First-principles data

When Li4Ti2SiGeO10 [P-4m2] is calculated with PBE+U (remark: doubtful: the cell and its end members may not have kept one structure), the energy of mixing from Li2TiGeO5 and Li2TiSiO5 in the P4/nmm structure is 2.087 meV/atom.